Computed values

PET-OMat-S (machine-learned potential) predicts that the neutral V_Te defect in Zn2SeTe (R3m) (supercell size: 28 atoms, reference: pure elements) has a formation enthalpy of 2.64 eV.

DFT (PBE) predicts that S phase (MgCuAl2) has an electronic DOS in a window of about ±0.4 eV centered on the Fermi energy of 0.270 states/eV per atom.

DFT (r2SCAN) gives MgZnF4 (I41md) an enthalpy of formation of -3.21 eV per atom.

PBE+rVV10L predicts that the (100) surface of C54 TiGe2 (Fddd) (6.2 Å film) has a work function φ of 4.08 eV.

DFT (PBEsol) predicts that Nb substituting for W (3-fold site) in W2Ti2C3Si (P-3m1) (25% Nb) has an electronic DOS in a window of about ±0.4 eV centered on the Fermi energy of 0.380 states/eV per atom.

DFT (PBEsol) gives the (001) surface of rock-salt TaC (Fm-3m) (11.1 Å film) a mean NN distance of 2.171 angstrom, a film thickness (nucleus to nucleus) of 9.035 angstrom and a min. internuclear distance of 2.095 angstrom.

DFT (PBE) predicts that scheelite-type strontium molybdate (I41/a) has an a-axis length of 5.464 angstrom, a unit cell dimension c of 12.19 angstrom, a volumetric mass density of 4.519 g/cm3, a mean NN distance of 1.924 angstrom and a min. internuclear distance of 1.785 angstrom. Measurements on it find a = 5.371, c = 11.964 Å (tetragonal) and a density of 4.701 g/cm³ (tetragonal, 298 K).

DFT (PBE) predicts that the (111) surface of L12 PtNi3 (Pm-3m) (10.6 Å film) has a surface energy γ of 1.78 J/m².

DFT (PBEsol) gives the (010) surface of Nb2Mo3 (C2/m) (13.5 Å film) a surface energy γ of 2.93 J/m².

DFT (PBEsol) gives the neutral Li_i defect in LaYO3 (lanthanum yttrium oxide) (P3m1) (supercell size: 30 atoms, reference: pure elements) a formation enthalpy of 1.57 eV.

DFT (LDA) predicts that a neutral In vacancy in In4Sb3P (P-43m) (32-atom cell) (remark: doubtful) has a net spin magnetic moment per cell of 0.002 μB and a maximum local spin moment of 0.000 μB.

DFT (PBEsol) predicts that L12 YPt3 has an electronic DOS in a window of about ±0.4 eV centered on the Fermi energy of 0.605 states/eV per atom.

DFT (r2SCAN) predicts that a (001)-oriented surface of FeMoSi2 (P21) (9.4 Å thick film) has a magnetic moment of 0.63 μ_B/atom.

DFT (PBE) gives a (110)-oriented surface of cubic gallium nitride (8.0 Å thick film) an electron affinity χ of 4.31 eV. Experiment gives GaN (wurtzite, P63mc) an electron affinity of 4.1 eV (298 K).

AM05 predicts that the Ir_Co defect in MnFe6Co (P4/mmm) (site fraction 1/4) has an electronic DOS in a window of about ±0.4 eV centered on the Fermi energy of 1.040 states/eV per atom, a spin polarisation of the electronic states near the Fermi level of 24.77 %, a net spin magnetic moment per cell of 67.69 μB and a maximum local spin moment of 2.358 μB.

DFT (PBE) predicts that Pt3PdSi2 (C222) has an electronic DOS in a window of about ±0.4 eV centered on the Fermi energy of 0.319 states/eV per atom.

DFT (PBEsol) gives the Zr_Na defect in NaTh3 (Pm-3m) (site fraction 1/8) (remark: doubtful) a substitution energy E_sub of -1.32 eV.

DFT (PBE) gives the neutral Al_Ga defect in Li2GaAlGe2 (R3m) (24 atoms/cell) a mean radial shift ⟨Δr⟩ of the defect's first neighbours (negative if inward) of -0.017 angstrom and a largest displacement magnitude among host-lattice atoms of 0.020 angstrom.

DFT (PBEsol) gives Ta2TiC3 (Immm) a mean atomic volume of 10.6 Å^3/atom.

SevenNet-0 (machine-learned potential) gives a (11-20)-oriented surface of NiAl3 (nickel trialuminide) (R-3m) (8.4 Å thick film) a surface energy γ of 1.09 J/m².

DFT (PBEsol) gives FeCo2Pt (Pmmm) an electronic DOS in a window of about ±0.4 eV centered on the Fermi energy of 1.119 states/eV per atom, a spin polarisation of the electronic states near the Fermi level of -44.01 % and a maximum local spin moment of 2.654 μB.

DFT (PBEsol) predicts that the neutral Vac_V defect in TaNbVN3 (P3) (36 atoms/cell) has an electronic DOS in a window of about ±0.4 eV centered on the Fermi energy of 0.250 states/eV per atom.

GLLB-SC predicts that BiSbS2I2 (Pmn21) has a harmonic average of the effective mass of holes over crystal directions of 0.623 m₀.

DFT (PBE) gives a (110)-oriented surface of Ni2AlSb (Pmm2) (7.2 Å thick film) a mean NN distance of 2.447 angstrom, a film thickness (nucleus to nucleus) of 5.215 angstrom and a min. internuclear distance of 2.359 angstrom.